trigonal ordered InTe0.5Se0.5 [P-3m1], sheet, 2 layers thick by MACE-MPA-0+D3(BJ) (machine-learned potential) => cleavage energy 0.2 J/m²